Simulation summary

Formula & Space group & System & Functional & Remark & Result \\
\hline
RuAl & Pm-3m & step along [011] on the Al-ended (100) surface, unreconstructed, one layer high, from the vicinal (3 -1 1) surface with terraces 6.3 Å wide, second lowest-energy edge termination in PBEsol at midway chemical potentials, whose least coordinated atom is Al with 4 neighbours, with 1 more Al atom per period than the crystal and its terraces would have, for the Al atom with 11 neighbours within 3.09 Å & DFT (PBEsol) & - & displacement u$_{⊥}$ from the bulk lattice site (normal to the vicinal plane, positive outwards) -0.08 angstrom; mean bond-length relaxation (d − d$_{bulk}$)/d$_{bulk}$ -1.8 % \\
lead sulfide(100) slab & Fm$\bar{3}$m & S atom 0.07 Å beneath the outermost atom of a relaxed 1×1 slab, Pb–S-terminated on both sides, thickness 17.9 Å, interlayer spacing 2.99 Å at the cleavage plane & r2SCAN meta-GGA & may depend on the slab's thickness & out-of-plane displacement Δz from the bulk site (positive outward) -0.08 angstrom; in-plane displacement from the bulk position 0.00 angstrom; Bader charge -1.06 e; d$_{min}$(S-Pb) 2.754 angstrom \\
nickel monoaluminide & Pm$\bar{3}$m & step along [011] on the Al-terminated (100) surface, unreconstructed, one layer high, from the vicinal (6 -1 1) surface with terraces 12.2 Å wide, second lowest-energy edge termination in PBEsol at midway chemical potentials, whose least coordinated atom is Al with 6 neighbours, stoichiometric, for the Al atom with 6 neighbours within 2.98 Å & DFT (PBEsol) & - & displacement u$_{⊥}$ from the bulk lattice site (normal to the vicinal plane, positive outwards) -0.22 angstrom; mean bond-length relaxation (d − d$_{bulk}$)/d$_{bulk}$ -0.9 % \\
molybdenum & Im$\bar{3}$m & step along the [01$\bar{1}$] direction, of the type produced by an offcut toward (111), on the (211)-oriented surface, unreconstructed monolayer-high step modeled by a (855) vicinal slab with 11.7 Å terraces, at the Mo site having 7 neighbors within a radius of 3.25 Å & DFT (PBEsol) & - & displacement u$_{⊥}$ from the bulk lattice site (normal to the vicinal plane, positive outwards) -0.27 angstrom; mean bond-length relaxation (d − d$_{bulk}$)/d$_{bulk}$ -4.6 %; centre of the occupied d band (ε$_{d}$ − E$_{F}$) -2.11 eV \\
nickel disilicide & - & type-B ledge (close-packed, with a triangular microfacet as its riser) on the (111)-oriented surface, fluorite structure, unreconstructed, terrace ending in a whole Si-Ni-Si layer, one layer high, from the vicinal (110) surface with terraces 4.4 Å wide, third lowest-energy edge termination in PBEsol at midway chemical potentials, whose least coordinated atom is Si with 3 neighbours, with 1 more Si atom per period than the crystal and its terraces would have, for the Ni atom with 7 neighbours within 2.80 Å & DFT (PBEsol) & - & displacement u$_{⊥}$ from the bulk lattice site (normal to the vicinal plane, positive outwards) 0.00 angstrom; mean bond-length relaxation (d − d$_{bulk}$)/d$_{bulk}$ 1.8 %; centre of the occupied d band (ε$_{d}$ − E$_{F}$) -2.86 eV \\
cobalt disilicide & - & type-B ledge (close-packed, with a triangular microfacet as its riser) on the (111)-oriented surface, fluorite structure, unreconstructed, terraces terminated by a complete Si-Co-Si trilayer, single-layer step, from vicinal (553) with terrace width 14.1 Å, third most stable edge termination in PBEsol at mid-range chemical potentials, lowest-coordinated atom 4-fold Co, Si deficit of 1 per period relative to bulk plus terraces, for the 7-fold coordinated Si atom (2.76 Å cutoff) & DFT (PBEsol) & - & displacement u$_{⊥}$ from the bulk lattice site (normal to the vicinal plane, positive outwards) -0.02 angstrom; mean bond-length relaxation (d − d$_{bulk}$)/d$_{bulk}$ 0.7 % \\
tungsten disilicide & - & step edge parallel to [1$\bar{1}$0] between (110) terraces, C11b structure, unreconstructed, one layer high, from the vicinal (1 1 -1) surface with terraces 7.8 Å wide, third lowest-energy edge termination in PBEsol at midway chemical potentials, whose least coordinated atom is W with 5 neighbours, with 1 fewer Si atom per period than the crystal and its terraces would have, for the W atom with 9 neighbours within 3.13 Å & DFT (PBEsol) & - & displacement u$_{⊥}$ from the bulk lattice site (normal to the vicinal plane, positive outwards) -0.04 angstrom; mean bond-length relaxation (d − d$_{bulk}$)/d$_{bulk}$ -0.1 %; centre of the occupied d band (ε$_{d}$ − E$_{F}$) -2.67 eV \\
ruthenium & P6$_{3}$/mmc & step edge parallel to [$\bar{1}$2$\bar{1}$0] between (10$\bar{1}$0) terraces, 9-fold coordinated Ru atom (cutoff 3.15 Å) on the unreconstructed (30$\bar{3}$1) vicinal surface, monolayer-high steps, 12.7 Å wide terraces with closely spaced top two planes, PBEsol minimum-energy edge termination with 8-fold coordinated Ru as its least coordinated atom & DFT (PBEsol) & - & displacement u$_{⊥}$ from the bulk lattice site (normal to the vicinal plane, positive outwards) -0.05 angstrom; mean bond-length relaxation (d − d$_{bulk}$)/d$_{bulk}$ -0.8 %; centre of the occupied d band (ε$_{d}$ − E$_{F}$) -2.76 eV \\
aluminum & Fm$\bar{3}$m & A-type step on the (111) surface, unreconstructed monolayer-high step modeled by a (112) vicinal slab with 6.6 Å terraces, at the Al site having 9 neighbors within a radius of 3.41 Å & DFT (PBEsol) & - & displacement u$_{⊥}$ from the bulk lattice site (normal to the vicinal plane, positive outwards) -0.02 angstrom; mean bond-length relaxation (d − d$_{bulk}$)/d$_{bulk}$ -0.6 % \\
Cu & Fm-3m & open step along [11-2] on the (111) surface, unreconstructed, one layer high, from the vicinal (354) surface with terraces 10.1 Å wide, for the Cu atom with 10 neighbours within 3.03 Å & DFT (PBEsol) & - & displacement u$_{⊥}$ from the bulk lattice site (normal to the vicinal plane, positive outwards) 0.05 angstrom; mean bond-length relaxation (d − d$_{bulk}$)/d$_{bulk}$ -0.1 %; centre of the occupied d band (ε$_{d}$ − E$_{F}$) -2.68 eV \\